Q: What does PBEsol give for monoclinic Cu-Sn compound CuSn3 in C2/m, #12?
A: The minimum Sn–neighbor distance d_min is 2.680 Å.

Q: What does r2SCAN give for monoclinic K2SnCl6 (potassium tin chloride) in P2_1/c, #14?
A: The minimum Sn–neighbor distance d_min is 2.445 Å.

Q: What does PBEsol give for monoclinic CdSnO3 (cadmium tin oxide) in C2/m, #12?
A: The minimum Sn–neighbor distance d_min is 1.963 Å.